* rhombohedral Sb2S2Se in R-3m: LDA hole effective mass mh* harmonically averaged over directions 0.511 m0
* rhombohedral SnSi13 in R3m: r2SCAN formation energy 0.05 eV per atom
* HfNbSe3Te in P3m1: HSE06 (remark: doubtful: it includes the strain energy of another functional's geometry) formation energy -1.03 eV per atom
* primitive-mixed CuAu Cu2ZnSnS4: HSE06 computed E_gap 1.16 eV
* tetragonal CaLa2InN in P4/mmm: HISS near-Fermi-level density of states (DOS, window half-width ≈ 0.4 eV) 0.241 states/eV per atom, maximum zone-centre phonon frequency ω_max of the modelled cell 388.0 1/cm
* tetragonal TiRu4Al3 in P4/mmm: PBEsol elastic constant C33 354.3 GPa, elastic constant C44 115.0 GPa, polycrystalline Poisson's ratio ν (Hill average) 0.290, aggregate compressional wave velocity VP 6.702 km/s, shear sound speed (polycrystalline) 3.643 km/s, Debye temperature from elastic constants 509.2 K
* rhombohedral HgZn4S4Te in R3m: HSEsol+SOC computed min. direct gap 0.435 eV
* orthorhombic WMoAl2 in Pmmm: r2SCAN near-Fermi-level density of states (DOS, window half-width ≈ 0.2 eV) 0.574 states/eV per atom
* rhombohedral LaScSbTe in R3m: PBEsol near-Fermi-level density of states (DOS, window half-width ≈ 0.2 eV) 0.469 states/eV per atom, mean magnitude of the group velocity on the Fermi surface 5.401 10⁵ m/s, arithmetic mean of the Voigt and Reuss shear moduli 33.05 GPa, VRH-averaged elastic modulus E 84.60 GPa, elastic constant C11 106.2 GPa, elastic constant C12 33.82 GPa
* monoclinic Ga4AlAs3N2 in C2, pressure: 16 GPa: r2SCAN minimum optical phonon frequency ω_min at the Γ point (imaginary modes negative) 108.2 1/cm
* orthorhombic Nb2VMn3Al6 in Imm2: PBEsol volume 13.5 A^3/atom
* tetragonal Hf4ZrCu in P4/mmm: PBEsol volume 19.9 A^3/atom